Computed values

With r2SCAN+rVV10, we obtain for RbCeCdTe3 [Cmcm] a highest spin moment in any atom-centred sphere of 1.05 Bohr magnetons and a min E(other magnetic orders) − min E(altermagnetic orders) of -0.9 meV per magnetic atom.
With r2SCAN, we obtain for Na3CmV2O8 [P21/c] a highest spin moment in any atom-centred sphere of 6.37 Bohr magnetons and a min E(other magnetic orders) − min E(altermagnetic orders) of -1.1 meV per magnetic atom.
With r2SCAN+rVV10, we obtain for SrAuCrTe3 [P21/m] a highest spin moment in any atom-centred sphere of 3.24 Bohr magnetons.
Calculations on FeAuZn [P4/nmm] with r2SCAN yield a highest spin moment in any atom-centred sphere of 2.83 Bohr magnetons.